WC gives the Ba$_2$Si (001) surface (Pnma, orthorhombic) (thickness t = 5.0 Å) (remark: doubtful: it includes the strain energy of another functional's geometry) a surface energy of 0.4 J/m².
r²SCAN gives the (110) surface of W3MoN4 (Pmn21) (8.1 Å film) a surface energy of 1.7 J/m².
SevenNet-0 (machine-learned potential) predicts that the Ti$_4$SiC$_2$Sb (11$\bar{2}$0) surface (P$\bar{6}$m2, hexagonal) (thickness t = 7.8 Å) has a surface energy of 1.6 J/m².
GGA-PBEsol predicts that the Ba$_8$AuIn$_2$ (110) surface (C2/m, monoclinic) (thickness t = 11.2 Å) has a surface energy of 0.5 J/m².
r²SCAN predicts that the (001) surface of WRu12 (Im-3) (7.1 Å film) has a surface energy of 2.8 J/m².
GGA-PBEsol predicts that the Fe$_8$Si (101) surface (I4/mmm, tetragonal) (thickness t = 12.5 Å) has a surface energy of 3.4 J/m².
HISS+SOC predicts that the ScAgTe$_2$ (11$\bar{2}$0) surface (P$\bar{3}$m1, trigonal) (thickness t = 10.4 Å) (remark: doubtful: it includes the strain energy of another functional's geometry) has a surface energy of 0.5 J/m².
LDA predicts that the CmAs (001) surface (Fm$\bar{3}$m, cubic) (thickness t = 11.6 Å) (remark: doubtful: it includes the strain energy of another functional's geometry) has a surface energy of 4.7 J/m².
PET-OMat-S (machine-learned potential) gives the CaZn$_2$GaAl (100) surface (I$\bar{4}$m2, tetragonal) (thickness t = 8.1 Å) a surface energy of 0.8 J/m².
PET-OMat-S (machine-learned potential) predicts that the SrIr$_2$Si$_2$ (100) surface (I4/mmm, tetragonal) (thickness t = 8.2 Å) has a surface energy of 1.5 J/m².
r²SCAN gives the Co$_2$NiCu$_3$ (11$\bar{2}$0) surface (P3m1, trigonal) (thickness t = 3.7 Å) a surface energy of 2.2 J/m².
r²SCAN predicts that the (101) surface of SrRuGa (P4/nmm) (3.8 Å film) has a surface energy of 1.1 J/m².
rVV10 gives the KZnP (11$\bar{2}$0) surface (P6$_3$/mmc, hexagonal) (thickness t = 6.1 Å) a surface energy of 0.7 J/m².
GGA-PBEsol gives the Fe$_3$Sn (111) surface (Pm$\bar{3}$m, cubic) (thickness t = 4.3 Å) a surface energy of 1.4 J/m².
r²SCAN predicts that the KInH (11$\bar{2}$0) surface (R$\bar{3}$m, rhombohedral) (thickness t = 7.6 Å) (remark: doubtful: it includes the strain energy of another functional's geometry) has a surface energy of 0.4 J/m².
PET-OMat-S (machine-learned potential) gives the TiFe$_3$Al$_2$ (101) surface (P4/mmm, tetragonal) (thickness t = 10.9 Å) a surface energy of 2.3 J/m².